Calculated properties

Crystal; Space group; System; Theory; Result
Mo3Au2; I4/mmm; -; GGA-PBEsol; V/N 16.0 Å³/atom
Ti2TaW5; C2/m; -; LDA; density of states within about 0.4 eV of the Fermi energy 0.875 states/eV per atom
MgAgIn; F-43m, #216; -; LAK; V/N 24.6 Å³/atom
In2GaNSb2; P3m1, #156; (11-20) biaxial strain, ε = +1.5%; GGA-PBEsol; "density of states within about 0.2 eV of the Fermi energy 0.240 states/eV per atom; intraband plasma frequency ωp (isotropic average) 2.190 eV; directionally averaged resistivity–mean free path product 53.03 10⁻¹⁶ Ω m²; strain energy 3.377 meV per atom; average in-plane stress (σxx + σyy)/2 (tensile > 0) 1.383 GPa"
VF2Cl2; P2/c, #13; pressure: 4.5 GPa; HSE06+D3(BJ); total magnetic moment per atom 0.20 Bohr magnetons per atom
NbNi2; C2/m, #12; -; PET-OMat-S (machine-learned potential); V/N 13.2 Å³/atom
Ba4PBiO; I4mm, #107; -; GGA-PBEsol; "c13 22.12 GPa; c33 66.39 GPa; c44 14.60 GPa; Poisson's ratio from the Hill-averaged bulk and shear moduli 0.297; longitudinal sound speed in the polycrystalline material 3.273 km/s; transverse elastic wave velocity in the polycrystal 1.758 km/s"
ZrAgInAl; Pmmm, #47; using the ZrZnInAl cell parameters; HSE; "density of states within about 0.2 eV of the Fermi energy 0.283 states/eV per atom; mean Fermi velocity ⟨vF⟩ 7.303 10⁵ m/s"
B2PSb; R3m, #160; -; LDA; V/N 14.4 Å³/atom
La2Au3Si; Pmm2, #25; -; GGA-PBEsol; enthalpy of formation -0.81 eV/atom
KLuPo2; P63/mmc, #194; -; PET-MAD-S 1.6 (machine-learned potential); bulk modulus K 30 GPa
BaAuZn2; R-3m; on the lattice of BaPdZn2; HSE; lowest Γ-point phonon frequency excluding acoustic modes (imaginary reported as negative) 25.74 1/cm